Relaxed structures from a DFT study of the aqueous cleavage of the Si-N bond of Si(NH2)2F-N(SiH3)2 (a cluster model of silicon nitride) by OH⁻ with N(CH3)4⁺; 3 further explicit waters, its parts already together

They can include metastable forms and fragments. Learned potentials proposed many of the starting structures.

The reactants' complex (4 C, 1 F, 29 H, 4 N, 4 O and 3 Si atoms, singlet), relaxed in B3LYP-D4 in a continuum of water:
45
pbc="F F F"
N -1.957 -0.778 0.592
Si -1.818 -1.613 -0.888
N -0.769 -2.943 -0.738
F -3.249 -2.294 -1.278
N -1.402 -0.534 -2.165
Si -0.036 -0.917 -3.191
Si -2.389 0.845 -2.591
O 1.186 -3.092 2.65
C 1.326 3.743 -0.345
N 1.006 2.548 0.501
C -0.406 2.651 0.997
C 1.156 1.303 -0.32
C 1.944 2.495 1.669
O 0.117 -0.683 2.736
O -1.063 -4.267 1.901
O 2.039 -2.513 0.278
H -2.137 0.224 0.58
H -2.512 -1.215 1.327
H -0.822 -3.694 -1.426
H 0.204 -2.79 -0.441
H -0.23 -2.192 -3.922
H 1.224 -0.997 -2.417
H 0.069 0.191 -4.175
H -1.599 2.099 -2.521
H -3.515 0.921 -1.631
H -2.924 0.712 -3.969
H 1.807 -3.417 3.317
H 2.359 3.65 -0.702
H 1.214 4.645 0.269
H 0.629 3.766 -1.191
H -0.619 1.779 1.623
H -0.503 3.575 1.579
H -1.077 2.672 0.131
H 0.901 0.439 0.302
H 2.193 1.237 -0.669
H 0.469 1.374 -1.169
H 1.701 1.611 2.269
H 2.97 2.428 1.287
H 1.815 3.408 2.261
H -0.464 -0.712 1.949
H 0.548 -1.592 2.764
H -0.203 -3.886 2.259
H -1.105 -3.891 0.997
H 2.155 -1.552 0.272
H 1.769 -2.742 1.237

The products' complex (4 C, 1 F, 29 H, 4 N, 4 O and 3 Si atoms, singlet), relaxed in B3LYP-D4 in a continuum of water:
45
pbc="F F F"
N -0.518 2.08 -3.477
Si 0.096 1.596 -1.93
N -0.56 2.74 -0.799
F 1.731 1.844 -1.948
N 1.424 -2.191 -1.337
Si 0.422 -3.581 -1.457
Si 3.088 -2.063 -0.933
O -0.18 0.09 -1.566
C 0.88 0.048 3.932
N 0.458 -0.041 2.498
C 1.522 0.551 1.623
C -0.823 0.713 2.304
C 0.25 -1.478 2.125
O -2.416 -0.865 -0.667
O -3.377 2.255 -3.209
O -3.222 1.805 -0.404
H -0.38 1.407 -4.232
H -0.241 3.002 -3.818
H -0.143 2.739 0.132
H -0.616 3.709 -1.119
H -0.493 -3.477 -2.624
H -0.434 -3.803 -0.257
H 1.286 -4.779 -1.617
H 3.854 -3.168 -1.568
H 3.609 -0.758 -1.413
H 3.37 -2.137 0.53
H 0.904 -1.286 -1.411
H 0.09 -0.385 4.556
H 1.815 -0.512 4.055
H 1.032 1.104 4.186
H 1.206 0.445 0.58
H 1.64 1.609 1.884
H 2.457 0.005 1.797
H -1.117 0.637 1.253
H -0.655 1.761 2.579
H -1.59 0.266 2.948
H 1.195 -2.015 2.265
H -0.054 -1.523 1.075
H -0.53 -1.896 2.771
H -1.528 -0.506 -1.005
H -2.215 -1.267 0.19
H -3.469 2.104 -2.243
H -2.398 2.201 -3.349
H -3.061 0.833 -0.42
H -2.307 2.184 -0.477

An intermediate (4 C, 1 F, 29 H, 4 N, 4 O and 3 Si atoms, singlet), relaxed in B3LYP-D4 in a continuum of water:
45
pbc="F F F"
N 0.489 -3.052 -1.471
Si 0.628 -1.442 -0.756
N 0.433 -1.165 0.969
F -1.133 -1.31 -0.925
N 0.816 -0.048 -1.852
Si -0.488 0.35 -2.917
Si 2.297 0.844 -1.83
O 3.114 -3.311 1.552
C -1.682 3.606 2.245
N -1.469 2.803 0.998
C -1.859 3.621 -0.196
C -2.31 1.563 1.05
C -0.023 2.422 0.89
O -0.295 -5.103 0.22
O 2.384 -1.62 -0.493
O 0.399 -3.544 2.429
H 2.87 -1.956 -1.258
H 1.336 -3.443 -1.881
H 1.237 -0.757 1.442
H -0.404 -0.652 1.233
H 0.034 1.277 -3.961
H -1.017 -0.835 -3.64
H -1.631 1.054 -2.281
H 2.086 2.106 -2.592
H 2.71 1.249 -0.462
H 3.447 0.155 -2.475
H -0.277 -3.165 -2.134
H -2.743 3.879 2.306
H -1.058 4.506 2.19
H -1.394 2.993 3.107
H -1.695 3.02 -1.097
H -2.918 3.89 -0.103
H -1.236 4.523 -0.219
H -2.018 0.984 1.935
H -2.129 0.98 0.14
H -3.363 1.859 1.117
H 0.575 3.337 0.821
H 0.106 1.806 -0.007
H 0.253 1.847 1.781
H 0.321 -5.832 0.05
H 0.014 -4.359 -0.384
H 0.347 -2.682 1.922
H 2.881 -2.697 0.812
H 0.122 -4.207 1.757
H 2.245 -3.493 1.968

An intermediate (4 C, 1 F, 29 H, 4 N, 4 O and 3 Si atoms, singlet), relaxed in B3LYP-D4 in a continuum of water:
45
pbc="F F F"
N -0.285 -2.04 1.042
Si 1.17 -1.116 -0.054
N 1.619 -0.342 1.413
F 2.386 -0.235 -0.896
N 1.898 -2.705 -0.384
Si 1.6 -3.442 -1.915
Si 2.995 -3.338 0.788
O 0.038 -0.675 -1.173
C -0.704 4.764 0.054
N -0.354 3.309 -0.006
C 0.988 3.143 -0.656
C -1.39 2.577 -0.806
C -0.307 2.747 1.383
O -2.51 -1.085 -0.889
O -2.4 -3.67 -0.702
O -2.625 -0.071 1.488
H -0.803 -2.734 0.492
H 0.106 -2.538 1.845
H 2.346 0.365 1.432
H 1.139 -0.431 2.302
H 0.166 -3.79 -2.106
H 1.979 -2.565 -3.055
H 2.385 -4.697 -2.02
H 4.199 -2.485 0.979
H 3.456 -4.682 0.356
H 2.349 -3.482 2.121
H -0.99 -1.383 1.405
H -0.74 5.156 -0.97
H -1.683 4.867 0.536
H 0.065 5.285 0.636
H 1.731 3.682 -0.057
H 0.937 3.561 -1.668
H 1.229 2.075 -0.693
H -1.115 1.517 -0.841
H -2.362 2.705 -0.315
H -1.412 3.001 -1.817
H -0.026 1.69 1.32
H 0.442 3.305 1.957
H -1.298 2.858 1.836
H -0.955 -0.856 -1.052
H -3.024 -0.68 -1.601
H -1.744 -3.95 -1.358
H -2.49 -2.665 -0.841
H -3.346 -0.515 1.956
H -2.662 -0.434 0.536
